Simulation summary

According to r2SCAN, CsRb2BP2 (space group C2/c) has an electronic permittivity by r2SCAN of 4.14.